Simulation summary

| Formula | Space group | Method | Remark | Result |
|---|---|---|---|---|
| IrPd3Cu4 | P4/mmm | r2SCAN+SOC | - | mean atomic volume 13.2 Å³/atom |
| MgZnZr2Bi2 | Imma | GGA-PBEsol | - | mean atomic volume 23.0 Å³/atom |
| Bi2SO6 | Ccce | r²SCAN | - | orientationally averaged electronic relative permittivity εr,∞ 4.801; n_avg (long-wavelength limit, mean over directions) 2.191 |
| Sc3SiTe2 | Immm | rev-vdW-DF2 | without LO-TO splitting | highest optical phonon frequency at Γ 336 cm-1 |